Calculated properties

| crystal | space group | case | theory | remark | electron effective mass [mₑ] |
|---|---|---|---|---|---|
| Ga3PAs2 | No. 25 | +3% biaxial (100) strain at constant perpendicular cell length | DFT-PBEsol | doubtful: the gap is so narrow that the bands may be inverted | 0.03 |